Simulation summary

Compound & System & Functional & Remark & Shift in electron barrier height (positive if the EWF increases) [eV] \\
\hline
V_O in a TiN(111)/m-HfO2(001)/TiN(111) stack & 2.1 Å from the outermost electrode layer at interface 1, site with 2 Hf + 1 Ti nearest neighbours, areal density 6.3×10¹³ cm⁻² & GGA-PBEsol & one site in one model; the oxide holds a little charge at the Fermi level; only its sign was checked against measurements & -0.04 \\